PET-MAD-S 1.6 (machine-learned potential) predicts that a neutral Ge-on-V antisite (site 1 of 4) in V6WGe in Amm2 (32-atom cell, from the pure elements) has an energy of formation of -0.65 eV.

PBEsol predicts that the (100) surface of WVO4 in Pmn21 (4.2 Å film) (remark: doubtful) has a workfunction of 5.13 eV.